DFT results

r2SCAN+rVV10 predicts that the band of the symmetric C-H stretch of CH3 bonded to C (the lower in wavenumber of 2 such; one mode per cell) at the reacting site after the step ZnEt2 → ZnEt* + Et* on bare Ir(111) surface (1.0 nm² supercell) (remark: noisy force constants; the product may have lower forms) has an axial component of the bond's Cartesian interatomic force constant of 28.1 eV/Å². r2SCAN+rVV10 predicts that the band of the Hf-Cl stretch of Cl bonded to Hf (one mode per cell) at the reacting site after the step HfCl4 → HfCl3* + Cl* on bare InP(110) (1.5 nm² cell) (remark: noisy force constants; the product may have lower forms) has an axial component of the bond's Cartesian interatomic force constant of 17.7 eV/Å².